Simulation summary

When gaseous Cu(PH3) (name: (phosphine)copper) is calculated with ωB97M-V//ωB97X-D3(BJ), the Cu-centred 4s character of the orbital holding the additional electron in the fragmented anion is 97 % and the √⟨r²⟩ for the orbital holding the added electron in the fragmented anion is 2.3 angstrom.

When gaseous Cu(CNMe) (name: (methyl isocyanide)copper) is calculated with ωB97M-V//ωB97X-D3(BJ), the Cu-centred 4s character of the orbital holding the additional electron in the fragmented anion is 98 % and the √⟨r²⟩ for the orbital holding the added electron in the fragmented anion is 2.2 angstrom.